Calculated properties

Within LAK on r²SCAN geometries, an O atom (bonded to 1 In and 2 Ga; 3.19 Å from the defect) at an O vacancy holding one H (charge -1; as H on metal; the missing O was bonded to 2 Ga; nearest metals Ga at 1.4 Å, Ga at 1.7 Å, Ga at 2.6 Å, In at 2.9 Å and In at 3.5 Å) in amorphous indium gallium oxide with an atomic In:Ga ratio of 1:2 (remark: such values missed their lab check; a learned potential made the glass; metals trap two of the electrons, and in HSE06 such forms are almost never as stable as charge +1) is found to have an electric quadrupole coupling constant C_Q of the O-17 nucleus of 4.99 MHz. Within HSE06 on r²SCAN geometries, an O atom (bonded to 2 In and 2 Zn; 3.13 Å from the defect) at an O vacancy holding one H (charge +1; as H on metal; the missing O was bonded to 3 In and 1 Zn; nearest metals In at 2.1 Å, Zn at 2.4 Å, In at 2.6 Å, In at 2.7 Å and In at 3.0 Å) in amorphous indium zinc oxide with an atomic In:Zn ratio of 2:1 (remark: such values missed their lab check; a learned potential made the glass; includes a lasting rearrangement of the glass) is found to have an electric quadrupole coupling constant C_Q of the O-17 nucleus of 3.06 MHz. Within LAK on r²SCAN geometries, an O atom (bonded to 3 Ga at 1.83 to 2.11 Å) in amorphous In-Ga-Zn-O (In:Ga:Zn = 1:4:1) (defect-free, quenched sample 6) (remark: such values missed their lab check; a learned potential made the glass) is found to have an electric quadrupole coupling constant C_Q of the O-17 nucleus of 3.70 MHz. Within r²SCAN with semicore states, an O atom (bonded to 1 Ga and 2 Zn at 1.86 to 1.94 Å) in amorphous Ga-Zn oxide (Ga:Zn = 1:1) (defect-free, quenched sample 8) (remark: such values missed their lab check; a learned potential made the glass) is found to have an electric quadrupole coupling constant C_Q of the O-17 nucleus of 3.44 MHz.